r2SCAN gives a vacancy of O next to interstitial H in hexagonal La2O3 in P-3m1 (in its lowest form at each charge) (remark: the supercell may bias an open shell's anisotropy; not checked against measurements) a lowest eigenvalue of the elastic dipole tensor in charge state -3, with the Fermi level at the VBM (positive for lattice expansion) of 3.7 eV, a middle eigenvalue of the elastic dipole tensor, charge state -3, EF at the valence band maximum (positive for lattice expansion) of 13.6 eV and a largest principal value of the elastic dipole tensor in charge state -3 with the Fermi level at the VBM (positive for lattice expansion) of 13.6 eV.
transition-state theory on RPBE with PBEsol's prefactor predicts that a single Ru adatom at a B step (with a triangular microfacet) of Ru(0001), with Co in every third edge site (remark: the same calculation in r2SCAN+rVV10 missed its lab check on barriers; functionals disagree on its spin; the added element's arrangement is assumed) has a hop-over (roll-over) step-descent rate per path at 25 °C of 240 s⁻¹, a hop-over (roll-over) step-descent rate per path at 100 °C of 25000 s⁻¹, a hop-over (roll-over) step-descent rate per path at 250 °C of 4.9e+06 s⁻¹ and a hop-over (roll-over) step-descent rate per path at 400 °C of 9.1e+07 s⁻¹.
rev-vdW-DF2 on r2SCAN+rVV10 geometries gives Ag adatom on a free-standing h-BN monolayer with a 21.8° 5-7 grain boundary with B-B bonds (remark: the same calculation in r2SCAN+rVV10 missed its lab check) a −ΔE_ads at the most stable site, relative to the free atom of 0.63 eV, an energy at the penetration transition state, referenced to the free atom of 4.84 eV, an energy at the global minimum site vs. adatom on the pristine sheet of -0.45 eV and an energy difference between the penetration transition state and an adatom on the pristine sheet, positive if the transition state is higher of 5.02 eV.
scalar-relativistic PBE0 gives the B + Sb system (two neutral atoms in free space) (lowest electronic state found, relative to the separated-atom limit) (remark: not checked against measurements) a potential energy of interaction with the atoms 0.4 Å apart of 1015.6 eV, a potential energy of interaction with the atoms 0.45 Å apart of 753.3 eV, a potential energy of interaction with the atoms 0.5 Å apart of 567.0 eV, a potential energy of interaction with the atoms 0.6 Å apart of 325.6 eV, a potential energy of interaction with the atoms 0.7 Å apart of 191.7 eV and a potential energy of interaction with the atoms 0.8 Å apart of 117.1 eV.